Calculated properties

Crystal  System  Theory  Remark  Result
clean TiN(100) surface  reaction Mo(PhEt)2 → C16H19Mo* + H* (by C-H scission, on the surface's metal atoms; Mo(PhEt)2 = bis(ethylbenzene)molybdenum) at a full inhibitor layer of acetylacetone (enol) (bound by Hacac → C5H7O2* + ½ H2; 3.4 per nm²), less one molecule per cell,, A = 1.78 nm², P = 10 Pa  transition-state theory on r²SCAN+rVV10  not checked against measurements; a product has no bond to the surface, and might desorb; assumes that the H is carried off; its electronic state is in doubt; with estimated vibrations  base-10 logarithm of the per-site net rate in s⁻¹ at 150 °C, assuming no competing reactions -16.1; base-10 logarithm of the per-site net rate in s⁻¹ at 250 °C, assuming no competing reactions -13.4; base-10 logarithm of the per-site net rate in s⁻¹ at 350 °C, assuming no competing reactions -11.5
a-Si3N4 slab terminated by NH2 (4.3 nm⁻²) and NH (4.3 nm⁻²)  reaction N-[C2H6ClSi]* + MoCl5 → N-MoCl4* + [C2H6ClSi]Cl at a full inhibitor layer of dichlorodimethylsilane (bound by SiMe2Cl2 + H* → SiC2H6Cl* + HCl; 2.6 per nm²), A = 1.16 nm², P = 10 Pa  transition-state theory on optB88-vdW//r²SCAN+rVV10  not checked against measurements; from a constrained structure, not a true saddle; its edge-sharing tetrahedra may be unusually reactive; its electronic state is in doubt; one patch of a glass that a learned potential made; the final products' energy is unknown; the slab has a lower form; with estimated vibrations  base-10 logarithm of the per-site net rate in s⁻¹ at 250 °C, assuming no competing reactions -31.2; base-10 logarithm of the per-site net rate in s⁻¹ at 400 °C, assuming no competing reactions -24.7; base-10 logarithm of the per-site net rate in s⁻¹ at 550 °C, assuming no competing reactions -20.5
pristine W(110)  reaction MoCp2H2 → MoH(C5H5)2* + H* (MoCp2H2 = bis(cyclopentadienyl)dihydridomolybdenum) at a full inhibitor layer of aniline (bound by aniline → C6H6N* + ½ H2; 2.0 per nm²), A = 1.48 nm², P = 10 Pa  transition-state theory on optB88-vdW//r²SCAN+rVV10  not checked against measurements; a spectator ligand has slipped on or left its metal; assumes that the H is carried off; from a constrained structure, not a true saddle; with estimated vibrations  base-10 logarithm of the per-site net rate in s⁻¹ at 150 °C, assuming no competing reactions -3.7; base-10 logarithm of the per-site net rate in s⁻¹ at 250 °C, assuming no competing reactions -1.3; base-10 logarithm of the per-site net rate in s⁻¹ at 350 °C, assuming no competing reactions -1.1
pristine Ru(0001)  reaction Hf(NO3)4 → HfN4O12* (with its ring open) at a full inhibitor layer of bis(dimethylamino)dimethylsilane (bound by SiMe2(NMe2)2 → SiC6H17N2* + ½ H2; 1.9 per nm²), A = 1.57 nm², P = 10 Pa  transition-state theory on rev-vdW-DF2//r²SCAN+rVV10  not checked against measurements; the inhibitors move aside, over an unknown barrier; with estimated vibrations  base-10 logarithm of the per-site net rate in s⁻¹ at 150 °C, assuming no competing reactions 4.1; base-10 logarithm of the per-site net rate in s⁻¹ at 250 °C, assuming no competing reactions 4.0; base-10 logarithm of the per-site net rate in s⁻¹ at 350 °C, assuming no competing reactions 4.0
amorphous HfO2 surface bearing 6.7 OH groups per nm²  reaction [C2H5O]* + HfI4 → I* + [C2H5O]HfI3 at a full inhibitor layer of ethanol (bound by EtOH + OH* → C2H5O* + H2O; 5.9 per nm²), A = 1.19 nm², P = 10 Pa  transition-state theory on ωB97M-V//r²SCAN+rVV10  not checked against measurements; from a constrained structure, not a true saddle; in the adsorbed product the ligand only bridges to the surface; one patch of a glass that a learned potential made; other bonds change too; the products lie above the transition state; with estimated vibrations  base-10 logarithm of the per-site net rate in s⁻¹ at 150 °C, assuming no competing reactions 3.9; base-10 logarithm of the per-site net rate in s⁻¹ at 250 °C, assuming no competing reactions 3.8; base-10 logarithm of the per-site net rate in s⁻¹ at 350 °C, assuming no competing reactions 3.8
amorphous SiO2 surface bearing 4.1 OH groups per nm²  reaction [C2H3O2]* + Ru(dmbd)(CO)3 → [C2H3O2]Ru(dmbd)(CO)2* + CO (Ru(dmbd)(CO)3 = tricarbonyl(2,3-dimethylbutadiene)ruthenium) at a full inhibitor layer of acetic acid (bound by AcOH + OH* → C2H3O2* + H2O; 3.4 per nm²), less one molecule per cell,, A = 1.45 nm², P = 10 Pa  transition-state theory on optB88-vdW//r²SCAN+rVV10  not checked against measurements; an unconfirmed saddle; one patch of a glass that a learned potential made; the slab has a lower form; with estimated vibrations  base-10 logarithm of the per-site net rate in s⁻¹ at 150 °C, assuming no competing reactions -10.7; base-10 logarithm of the per-site net rate in s⁻¹ at 250 °C, assuming no competing reactions -8.7; base-10 logarithm of the per-site net rate in s⁻¹ at 350 °C, assuming no competing reactions -7.4
pristine Cu(111)  reaction SiMe2(nOct)(NMe2) → C12H28NSi* + H* (by C-H scission; SiMe2(nOct)(NMe2) = (dimethylamino)dimethyl(octyl)silane), A = 1.48 nm², P = 10 Pa  transition-state theory on optB88-vdW//r²SCAN+rVV10  r2SCAN+rVV10 missed its lab check on sticking probabilities; assumes that the H is carried off; crowded by its periodic images  base-10 logarithm of the per-site net rate in s⁻¹ at 150 °C, assuming no competing reactions -2.8; base-10 logarithm of the per-site net rate in s⁻¹ at 250 °C, assuming no competing reactions -0.5; base-10 logarithm of the per-site net rate in s⁻¹ at 350 °C, assuming no competing reactions -1.0; base-10 logarithm of the per-site net rate in s⁻¹ at 450 °C, assuming no competing reactions -1.4
amorphous Al2O3 surface bearing 7.2 OH groups per nm²  reaction C8H17S* → C8H16 + SH* at a full inhibitor layer of 1-octanethiol (bound by OctSH + OH* → C8H17S* + H2O; 4.5 per nm²), lateral cell area: 1.11 nm²  transition-state theory on HSE06-D3(BJ)//r²SCAN+rVV10  r2SCAN+rVV10 missed its lab check on layers' densities and losses; one patch of a glass that a learned potential made; the loss may only thin the layer; the slab has a lower form; with estimated vibrations  base-10 logarithm of the per-site net rate in s⁻¹ at 150 °C, assuming no competing reactions -13.4; base-10 logarithm of the per-site net rate in s⁻¹ at 250 °C, assuming no competing reactions -8.2; base-10 logarithm of the per-site net rate in s⁻¹ at 350 °C, assuming no competing reactions -4.7; base-10 logarithm of the per-site net rate in s⁻¹ at 450 °C, assuming no competing reactions -2.1
wz-CoO(0001) with 5.7 bridging OH nm⁻², as a model of the native oxide on cobalt  reaction [C5H7O2]* + Ru(tmm)(CO)3 → [C5H7O2]Ru(tmm)(CO)2* + CO (Ru(tmm)(CO)3 = tricarbonyl(trimethylenemethane)ruthenium) at a full inhibitor layer of acetylacetone (enol) (bound by Hacac + OH* → C5H7O2* + H2O; 2.8 per nm²), less one molecule per cell,, A = 1.40 nm², P = 10 Pa  transition-state theory on rev-vdW-DF2//r²SCAN+rVV10  not checked against measurements; a higher saddle may lie on the way; other bonds change too; this method nearly closes the oxide's gap; with estimated vibrations  base-10 logarithm of the per-site net rate in s⁻¹ at 150 °C, assuming no competing reactions -26.7; base-10 logarithm of the per-site net rate in s⁻¹ at 250 °C, assuming no competing reactions -21.8; base-10 logarithm of the per-site net rate in s⁻¹ at 350 °C, assuming no competing reactions -18.4
amorphous TiO2 surface bearing 4.1 OH groups per nm²  reaction OH* + Hacac → acac* + H2O (Hacac = acetylacetone (enol)), A = 1.46 nm², P = 10 Pa  transition-state theory on rev-vdW-DF2//r²SCAN+rVV10  this method missed its lab check on sticking probabilities; one patch of a glass that a learned potential made; with estimated vibrations  base-10 logarithm of the per-site net rate in s⁻¹ at 150 °C, assuming no competing reactions 1.5; base-10 logarithm of the per-site net rate in s⁻¹ at 250 °C, assuming no competing reactions 1.6; base-10 logarithm of the per-site net rate in s⁻¹ at 350 °C, assuming no competing reactions 1.6; base-10 logarithm of the per-site net rate in s⁻¹ at 450 °C, assuming no competing reactions 1.6
pristine Co(0001)  reaction HfCl4 → HfCl3* + Cl* at a full inhibitor layer of acetylacetone (enol) (bound by Hacac → C5H7O2* + ½ H2; 2.7 per nm²), A = 1.47 nm², P = 10 Pa  transition-state theory on r²SCAN+rVV10  not checked against measurements; from a constrained structure, not a true saddle; the inhibitors move aside, over an unknown barrier; the product can fall back, so it assumes a further step that takes 1 s; the top may be a constrained point on the way into the layer; with estimated vibrations  base-10 logarithm of the per-site net rate in s⁻¹ at 150 °C, assuming no competing reactions -5.1; base-10 logarithm of the per-site net rate in s⁻¹ at 250 °C, assuming no competing reactions -6.5; base-10 logarithm of the per-site net rate in s⁻¹ at 350 °C, assuming no competing reactions -7.5
bare Mo(110)  reaction [C4H9O3P]H* + MoOCl4 → [C4H9O3P]MoOCl3* + HCl at a full inhibitor layer of butylphosphonic acid (bound by BuPO3H2 → PC4H10O3* + ½ H2; 5.9 per nm²), 1.54 nm² cell, gas at 10 Pa  transition-state theory on rev-vdW-DF2//r²SCAN+rVV10  not checked against measurements; each molecule is taken to wait as the bound ion; from a constrained structure, not a true saddle; its electronic state is in doubt; the adsorbed precursor is ionized, so this holds only at about one per cell; the final products' energy is unknown; with estimated vibrations  base-10 logarithm of the per-site net rate in s⁻¹ at 250 °C, assuming no competing reactions -37.2; base-10 logarithm of the per-site net rate in s⁻¹ at 400 °C, assuming no competing reactions -27.6; base-10 logarithm of the per-site net rate in s⁻¹ at 550 °C, assuming no competing reactions -22.6